Simulation summary

1. α-quartz GeO2, C interstitial, growth conditions chosen to minimise the dopant's formation energy, C chemical potential 0 eV referenced to the element: r²SCAN with HSE06 band edges (remark: a lower state may be missing; an unsure finite-size correction; not checked against measurements) formation energy in the +3 charge state with the Fermi level at the valence band maximum -4.10 eV
2. monoclinic Ga2O3, Cu substitutional on Ga, octahedral Ga site, neutral, 2 unpaired electrons, averaged over directions: r²SCAN + T-matrix and Boltzmann transport (remark: this method missed its lab check; leaves out scattering by the defect's spin or reorientation) phononic thermal conductivity at 300 K with 1 × 10¹⁷ defects per cubic centimeter 18.7 W/m·K, κL at 300 K with 1 × 10¹⁸ defects/cm³ 18.7 W/m·K, lattice thermal conductivity at 300 K for a defect concentration of 1 × 10¹⁹ cm⁻³ 18.7 W/m·K, lattice heat conductivity for 1 × 10²⁰ defects per cubic centimetre at 300 K 18.3 W/m·K, lattice thermal conductivity at 300 K for a defect concentration of 1 × 10²¹ cm⁻³ 15.5 W/m·K
3. 4H-SiC(0001), with one H on each top Si atom, etch step (*C)3SiH + CF3(g) → (*C)3Si• + CHF3(g) (CF3• taking H), 0.98 nm² cell: transition-state theory on rev-vdW-DF2//r²SCAN+rVV10 (remark: r2SCAN+rVV10 missed its lab check on barriers; on the hexagonally stacked one of this polytype's two terraces; semilocal DFT tends to lower or remove radicals' barriers) log10 of the forward rate per vacant site (s⁻¹) from the gas at a reactant partial pressure of 1 Torr and 250 °C 3.9, log10 of the forward rate per vacant site (s⁻¹) from the gas at a reactant partial pressure of 1 Torr and 600 °C 3.6
4. a-InGaZnO4 with a surface OH coverage of 6.9 per nm², HfCl4 adsorbed on a full inhibitor layer of butanethiol (bound by BuSH + OH* → C4H9S* + H2O; 5.2 per nm²), less one molecule per cell,, A = 1.16 nm² per cell: transition-state theory on rev-vdW-DF2//r²SCAN+rVV10 (remark: not checked against measurements; one patch of a glass that a learned potential made; the slab has a lower form; with estimated vibrations) Arrhenius activation energy for molecular desorption (250 °C) 0.65 eV, base-10 logarithm of the rate constant for desorption of the intact molecule in s⁻¹ at 150 °C 11.3, base-10 logarithm of the rate constant for desorption of the intact molecule in s⁻¹ at 250 °C 12.8
5. F + Zr system (two neutral atoms in free space), lowest state identified, atoms colliding head-on, vs. initial relative kinetic energy: scalar-relativistic CCSD(T) (remark: not checked against measurements) minimum internuclear distance at a collision energy of 1 eV 1.383 Å, minimum internuclear distance at a collision energy of 3 eV 1.342 Å, minimum internuclear distance at a collision energy of 10 eV 1.240 Å, minimum internuclear distance at a collision energy of 30 eV 1.077 Å, minimum internuclear distance at a collision energy of 100 eV 0.856 Å, minimum internuclear distance at a collision energy of 300 eV 0.661 Å
6. one H atom captured in an O vacancy in a-InGaZnO_x (In:Ga:Zn = 2:1:2), mean value over the sites: HSE06 (relaxed in HSE06) + transition-state theory with r²SCAN prefactors (remark: a learned potential made the glass; not checked against measurements) log10 hopping rate [s⁻¹], easiest (lowest-Ea) H hop among metals, charge +1, 100 °C -10.2, log10 hopping rate [s⁻¹], easiest (lowest-Ea) H hop among metals, charge +1, 250 °C -3.5, log10 hopping rate [s⁻¹], easiest (lowest-Ea) H hop among metals, charge +1, 400 °C 0.3
7. Tl substituting for Au at the Σ7 (321)[-111] symmetric tilt grain boundary in fcc Au, 0.32 nm² of boundary per Tl atom, tensile test along the boundary normal at T = 0 K, in-plane lattice constants held fixed, 44-site bicrystal, shortest in-plane dimension 5.1 Å, boundary separation 12 Å: r2SCAN (remark: a rearranged structure's, as it gave way in part first, so it may depend much on the loading steps) mean lateral stress (at the highest normal stress, tension positive) 6.9 GPa, shear stress on the boundary plane (at the highest normal stress) 0.3 GPa
8. the reaction cyclo[CCH(O)CH2CH2CHCH]* + O* → cyclo[CCH(O)CH2CHCHCH]* + OH* on Ru(10-11): rev-vdW-DF2 (remark: this method missed its lab check) activation barrier with respect to the separately adsorbed reactants 1.45 eV
9. aqueous-phase F⁻ attack that cleaves the Si–N bond of the SiN_x model cluster Si(NHSiH3)(NH2)2-NH2, 3 additional explicit water molecules, 1 M etchant, associative mechanism: ωB97M-V/C-PCM//B3LYP-D4 (remark: this method missed its lab check; ωB97M-V's Si-N barriers are far below those from measured etch rates) Gibbs free energy barrier at 25 °C (largest rise from the reactants or any preceding minimum) 71.8 kJ/mol, lg(k/s⁻¹) per bond from Eyring theory at 25 °C and c(etchant) = 1 mol/L 0.2
10. addition OsO4(g) + H2(g) → OsO2(OH)2(g): r²SCAN-D4//ωB97X-D3(BJ) (remark: not checked against measurements) enthalpic barrier at 298 K from infinitely separated reactants along the singlet reaction path 92.1 kJ/mol
11. gaseous MoCl4I, name: tetrachloroiodomolybdenum: B2GP-PLYP-D3(BJ)//ωB97X-D3(BJ) (remark: not checked against measurements; spin-contaminated; an electronic state is unsure; probably a little low, as the bonds to iodine come out too short) anion VDE 4.69 eV
12. Cl at the Σ5 (310)[001] symmetric tilt grain boundary in fcc Cu, one solute atom per 0.81 nm²: r2SCAN (remark: this method missed its lab check) E_seg,min (from a bulk Cu substitutional site, negative if bound) -1.25 eV
13. reduction half-reaction [Ru(C3H2O4)(H2O)4]⁺ + e⁻ → [Ru(C3H2O4)(H2O)4] in water, ligand, in any protonation state: malonate: ωB97M-V/SMD//B3LYP-D4 with no outer waters and a literature proton hydration energy (remark: this method missed its lab check; the method's mean absolute error on like measurements is 0.49 V) standard reduction potential vs. SHE 0.45 V
14. α-quartz SiO2 in P3_221, Pd substitutional on Si, N↑ − N↓ equivalent to 2 μB at q = 0 and 1 μB at q = -1, higher-lying local minimum at q = 0: HISS (remark: a lower state was found; such values missed their lab check) photoluminescence linewidth at 0 K for recombination of a conduction-band electron with the defect in charge state 0 0.56 eV, emission FWHM at 0 K for hole capture in charge state -1 0.55 eV
15. uncovered (110) face of molybdenum, surface Mo atom (bonded to 10 Mo, and to C and Ga of the adsorbate; 0.1 Å above the adsorbate-free surface's top heavy atom; one of 2 alike) beside the adsorbed product of the step GaMe3 → GaMe2* + Me*, adsorbate coverage of 0.89 per nm²: PBEsol ΔSCF on r²SCAN+rVV10 geometries (remark: its lab check passed, but had no case like this; the product may have lower forms) Mo 3d5/2 BE (vs. EF, one-point calibration to experiment) 227.78 eV, Mo 3d5/2 relative binding energy (substrate line set to zero) -0.12 eV
16. RhSi in Pnma, (101) surface, outer planes as cut: Si/Si/Rh2/Rh2 at depths of 0.0/0.5/0.7/2.4 Å, axes: 5.6 × 3.1 × 6.4 Å: r²SCAN+rVV10//rev-vdW-DF2 (remark: not checked against measurements) vacuum work function 5.10 eV
17. the gas-phase dissociative electron attachment e⁻ + ZrClBr → ZrCl⁻ + Br: CCSD(T)//ωB97X-D3(BJ) (remark: not checked against measurements) thermochemical reaction threshold ΔE(0 K) 3.49 eV
18. formation of Ti(N(CH3)2)2Cl* and AlH2Cl* from Ti(N(CH3)2)2Cl2* and AlH2* on the Al termination of γ-TiAl(110): harmonic transition-state theory on rev-vdW-DF2 (remark: this method missed its lab check on barriers) log10 k_fwd (s⁻¹ per site, unit coverages) at 200 °C 7.1, log10 k_fwd (s⁻¹ per site, unit coverages) at 300 °C 8.1, log10 k_fwd (s⁻¹ per site, unit coverages) at 400 °C 8.8
19. a free-standing (100) film of 12 cation layers cut from tetragonal (P42/nmc) HfO2, indexed on a 3.6 × 3.6 × 5.2 Å cell, bare: PBEsol on r²SCAN+rVV10 geometries (remark: not checked against measurements; it may have no barrier to the lower form; only metastable) E_surf (mean of both faces) 1.46 J/m2, excess energy over the monoclinic bulk crystal (space group P21/c) 414.6 meV per cation, absolute difference in E_vac between the top and bottom surfaces 0.91 eV
20. CH3NCH2* dissociation to CH3NCH* + H* over the hexagonal MoSi2(10-11) surface with Si termination: RPBE//rev-vdW-DF2 (remark: not checked against measurements) energy of reaction with all species adsorbed separately 0.02 eV
21. tetragonal Pt5AgSi in P4/mmm: r2SCAN (remark: not checked against measurements) G/A (ballistic) across (001) 0.879 ×10¹⁵ S/m², G/A (ballistic) across (100) 0.881 ×10¹⁵ S/m², G/A (ballistic) across (110) 0.866 ×10¹⁵ S/m², G/A (ballistic) across (101) 0.917 ×10¹⁵ S/m², G/A (ballistic) across (111) 0.871 ×10¹⁵ S/m², mean ballistic G/A, averaged over all planes 0.898 ×10¹⁵ S/m²
22. CH3O adsorbed on Ru/Si-terminated CsCl-type RuSi(110), in-plane cell area 0.97 nm²: optB88-vdW//rev-vdW-DF2 (remark: not checked against measurements; the surface itself rearranges) integral formation energy per adsorbate at 9.3 nm⁻² coverage, vs. CH4(g), H2O(g) and H2(g) 0.56 eV
23. gaseous Mo(CF3)Cl5⁻, doublet, anion of: pentachloro(trifluoromethyl)molybdenum: ωB97X-D3(BJ) interatomic distance d(Mo-C) 2.210 Å, shortest central atom–ligand distance d(Mo–Cl) 2.286 Å, longest center-to-ligand Mo–Cl distance 2.398 Å, narrowest C–Mo–Cl angle 74 °, widest C–Mo–Cl angle 153 °, smallest chlorine–molybdenum–chlorine angle 80 °
24. single Cs atom on free-standing ML 1H-WS2 with one empty S column, at the top of the penetration barrier: r²SCAN+rVV10 normal distance to the central plane of the 2D layer 0.00 Å, QB(Cs) 0.36 e, local magnetic moment on the Cs atom from Hirshfeld partitioning 0.11 Bohr magnetons, total spin magnetic moment 1 Bohr magnetons, distance of closest approach between Cs and W atoms 2.51 Å, distance of closest approach between Cs and S atoms 3.35 Å